Calculated properties

Ge(110) with one H on every top Ge atom after H→Br exchange of 2.2 per nm², 1.36 nm² surface cell by r2SCAN+rVV10 -> initial-state mean Bader charge of the surface germanium atoms that go on to bond 1 added Br 0.31 e, final-state mean Bader charge of surface germanium bonded to 1 added Br 0.36 e, average initial length of the Ge–Ge back bonds left unbroken by the modification, for surface Ge atoms that bond to 1 added Br 2.433 Å, mean d(Ge–Ge) of intact back bonds, post-modification, surface Ge with 1 added Br 2.436 Å
molybdenum (100) surface, bare before adsorption, with 10.1 × 10¹⁴ H atoms/cm² adsorbed, 0.79 nm² surface cell by r2SCAN+rVV10 (remark: r2SCAN+rVV10's magnetism here may be an artefact) -> initial-state mean Bader charge of the surface molybdenum atoms that go on to bond 2 added H -0.10 e, final-state mean Bader charge of surface molybdenum bonded to 2 added H 0.37 e, average initial length of the Mo–Mo back bonds left unbroken by the modification, for surface Mo atoms that bond to 2 added H 2.713 Å, mean d(Mo–Mo) of intact back bonds, post-modification, surface Mo with 2 added H 2.843 Å
OH/NH-terminated β-Si3N4(0001) (6.0/6.0 per nm²) after swapping 4.0 OH per nm² for Br, 1.50 nm² surface cell by r2SCAN+rVV10 (remark: the starting surface has a lower form) -> initial-state mean Bader charge of the surface silicon atoms that go on to bond 1 added Br 3.25 e, final-state mean Bader charge of surface silicon bonded to 1 added Br 3.13 e, initial mean bond distance to back-bonded N neighbours, intact bonds, for surface Si that takes up 1 added Br 1.724 Å, mean d(Si–N) of intact back bonds, post-modification, surface Si with 1 added Br 1.711 Å
initially clean bixbyite Y2O3(111) with 6.2 O atoms per nm² each replaced by 2 Br, 1.94 nm² surface cell by r2SCAN+rVV10 (remark: a rebuilt layer, which a real surface needn't reach) -> average Bader atomic charge before the modification, for lifted surface Y bonded to 6 of the added Br 2.19 e, mean Bader charge after the modification, lifted surface Y bonded to 6 Br of the added atoms 2.07 e
a rearranged form of bare monoclinic ZrO2(001), after replacing 11.2 O per nm² by S, 1.07 nm² cell by r2SCAN+rVV10 (remark: a rebuilt layer, which a real surface needn't reach) -> initial-state mean Bader charge of the surface zirconium atoms that go on to bond 1 added S 2.68 e, final-state mean Bader charge of surface zirconium bonded to 1 added S 2.62 e, initial mean bond distance to back-bonded O neighbours, intact bonds, for surface Zr that takes up 1 added S 2.180 Å, mean d(Zr–O) of intact back bonds, post-modification, surface Zr with 1 added S 2.161 Å
a rearranged form of fluorinated monoclinic HfO2(-111), with F, after adsorbing 3.1 HF per nm², 1.31 nm² cell by r2SCAN+rVV10 (remark: a rebuilt layer, which a real surface needn't reach) -> initial-state mean Bader charge of the surface hafnium atoms that go on to bond 1 added F 2.79 e, final-state mean Bader charge of surface hafnium bonded to 1 added F 2.82 e, average length of intact back bonds to F and O before modification, for surface Hf that bonds to 1 added F 2.151 Å, ⟨d⟩ after modification (intact back bonds to F and O, surface Hf with 1 added F) 2.151 Å
aluminum (100) surface, bare before adsorption, with 9.4 × 10¹⁴ N atoms/cm² adsorbed, 1.27 nm² surface cell by r2SCAN+rVV10 (remark: a rebuilt layer, which a real surface needn't reach) -> initial-state mean Bader charge of the surface aluminum atoms that go on to bond 1 added N 0.00 e, final-state mean Bader charge of surface aluminum bonded to 1 added N 0.67 e, average initial length of the Al–Al back bonds left unbroken by the modification, for surface Al atoms that bond to 1 added N 2.837 Å, mean d(Al–Al) of intact back bonds, post-modification, surface Al with 1 added N 2.946 Å
1L-MoS2 after S → 2 O exchange at 2.9 S sites per nm², 1.40 nm² surface cell by r2SCAN+rVV10 (remark: a rebuilt layer, which a real surface needn't reach; this coverage is unstable against its neighbours, or a lower structure was missed) -> average Bader atomic charge before the modification, for lifted surface Mo bonded to 5 of the added O 1.33 e, mean Bader charge after the modification, lifted surface Mo bonded to 5 O of the added atoms 2.48 e